{"formula": "a-SiO2 with a surface OH coverage of 4.1 per nm²", "case": "reaction O-[C3H9Si]* + Cu(hfac)2 → O-Cu(hfac)* + [C3H9Si]hfac (Cu(hfac)2 = bis(hexafluoroacetylacetonato)copper) at a full inhibitor layer of (dimethylamino)trimethylsilane (bound by SiMe3(NMe2) + H* → SiC3H9* + C2H7N; 2.8 per nm²), less one molecule per cell,, 1.45 nm² cell", "xc": "ωB97M-V//r2SCAN+rVV10", "remark": "not checked against measurements; one patch of a glass that a learned potential made; the slab has a lower form", "reaction energy (from the separated reactants to the adsorbed products) [eV]": 0.47, "reaction energy (from the separated reactants to the separated products) [eV]": 1.30}
{"formula": "clean Cu(111)", "case": "bis(hexafluoroacetylacetonato)copper adsorbed on a full inhibitor layer of butanethiol (bound by BuSH → C4H9S* + ½ H2; 6.1 per nm²), less one molecule per cell,, 1.48 nm² cell", "xc": "rev-vdW-DF2//r2SCAN+rVV10", "remark": "not checked against measurements; the adsorbed precursor is ionized, so this holds only at about one per cell", "molecular adsorption energy (negative if bound) [eV]": -1.09}